Simulation summary

rev-vdW-DF2 run on the reaction SiCl2CH3* → CH3* + SiCl2* on Si-terminated Mo5Si3(110) (remark: not checked against measurements) finished: reaction energy with each species adsorbed separately = -0.12 eV
HSE06 on r2SCAN geometries run on non-crystalline In-Ga oxide of metal composition In:Ga = 2:1, In atom (bonded to 6 O; 2.82 Å from the defect) at interstitial H (charge -1; as a hydroxyl; nearest metals In at 2.8 Å, In at 2.8 Å, In at 3.0 Å, In at 3.0 Å and In at 3.2 Å) (remark: such values missed their lab check, which had only other elements; a learned potential made the glass; metals trap two of the electrons, and in HSE06 such forms are almost never as stable as charge +1; includes a lasting rearrangement of the glass) finished: quadrupole coupling constant C_Q of ¹¹⁵In = 176 MHz
RPBE run on Nb migration along the Σ5 (310)[001] symmetric tilt grain boundary in fcc Rh (remark: the same calculation in r2SCAN missed its lab check; may depend on the cell's width) finished: Em(Nb_i) along [001], interstitial or interstitialcy = 0.57 eV
r2SCAN run on GaAs, As-site N complexed with As-site O, charge +1, Cs symmetry, local vibrational mode: the 2nd highest of 6 finished: KE(defect N)/KE(mode) = 0.94, vibration angle of the defect's N atom from a ⟨110⟩ direction = 0 °
rev-vdW-DF2 run on tetragonal MoSi2(110) surface (Mo/Si-terminated) containing one Zr-on-Mo point defect 4.6 Å deep (remark: this method missed its lab check on pure metals) finished: Zr_Mo defect formation energy with chemical potentials from solid Zr and solid Mo = 0.90 eV
r2SCAN+rVV10 run on β-Si3N4(0001) with 6.0 NH2 and 6.0 NH per nm², band of the N-H stretch of weakly hydrogen-bonded NH2 bonded to Si (one mode per cell) at the reacting site after the step N-H* + HfI4 → N-HfI3* + HI, 1.5 nm² cell (remark: the product may have lower forms) finished: mean bond distance of the stretching bonds = 1.016 Å, Cartesian harmonic force constant k coupling the two atoms along their bond = 40.1 eV/Å²
r2SCAN run on C diffusion along the Ru(0001)/N-terminated TiN(111) coincidence interface, coincidence-site match of 16:13 surface cells, θ = 13.9°, TiN strain 0.3%, 0.3% (remark: this method missed its lab check; an idealized interface) finished: segregation energy from the energetically most favorable site in bulk ruthenium (negative if exothermic) = -0.33 eV
r2SCAN+rVV10 run on α-cristobalite SiO2(101) with a single-silanol surface concentration of 4.9 × 10¹⁴ cm⁻², reaction O-SiH3* + H2Se → O-SiH2(SeH)* + H2 (co-reactant's ligand exchange; following O-H* + SiH3(NiPr2) → O-SiH3* + HNiPr2; the grafted Si is bonded to one O of the surface), calculated in a cell of 1.63 square nanometers (remark: not checked against measurements) finished: reactant adsorption energy (negative if bound) = -0.39 eV, overall reaction energy ΔE (isolated reactants → isolated products) = -0.72 eV, energy of reaction ΔEr at the most favourable site studied (reactants and products both separated) = -0.82 eV, ΔE_rxn from separated reactants to products still adsorbed on the surface = -0.81 eV, ΔE for desorption of the volatile product = 0.09 eV
LC-ωPBE-D3(BJ)/SMD//B3LYP-D4 run on the aqueous cleavage of the Hf-N bond of HfF3-NH2 (a cluster model of the oxidised surface of a nitride of Hf) by H3PO4, 3 further explicit waters, etchant at 1 mol/L, a path on which the metal first binds the new group (remark: this method missed its lab check; the metal has fewer neighbors than in many solids, so may react far more easily than its film; the metal may hold too few waters; ωB97M-V's barriers on metals are below measured ones) finished: ΔG‡(25 °C, largest rise from reactants or any earlier minimum) = 55.6 kJ mol⁻¹, log10 of the Eyring rate constant per bond (s⁻¹) at 25 °C and 1 M etchant = 3.0
r2SCAN+rVV10//rev-vdW-DF2 run on Zr(N(CH3)2)3Cp adsorbed on Al-terminated D023-ZrAl3(110) (remark: the same calculation in rev-vdW-DF2 missed its lab check on binding energies) finished: G_ads (harmonic), 10 Pa, 200 °C = -0.07 eV, G_ads (harmonic), 10 Pa, 300 °C = 0.28 eV, G_ads (harmonic), 10 Pa, 400 °C = 0.63 eV
r2SCAN run on CdTe, Cd-site Mo, total magnetic moment 2 μB for q = +2 and 3 μB for q = +1 (remark: such values missed their lab check) finished: emission FWHM at 0 K for electron capture in charge state +2 = 0.11 eV
LAK on r2SCAN geometries run on amorphous phase of In-Ga-Zn-O with 5:1:6 cation stoichiometry, Zn atom (neighbours O at 1.91, 1.91 and 2.15 Å; nearest metal Ga at 2.78 Å; 1.67 Å from the defect) at an O vacancy holding one H (charge 0; as H on metal; the missing O was bonded to 1 In, 1 Ga and 1 Zn; nearest metals Zn at 1.7 Å, Ga at 1.8 Å, In at 2.3 Å, Zn at 3.4 Å and Zn at 3.5 Å) (remark: not checked against measurements; a learned potential made the glass; it may ionize in a larger cell; the isotropic part lacks core polarization; this form is never the stable one in HSE06) finished: contact hyperfine coupling to the Zn-67 nucleus = 112 MHz, zinc-67 principal hyperfine parameter A of smallest magnitude = 101 MHz, principal value of A(⁶⁷Zn) with the second-largest magnitude = 106 MHz, ⁶⁷Zn hyperfine coupling Azz (largest-magnitude principal value) = 131 MHz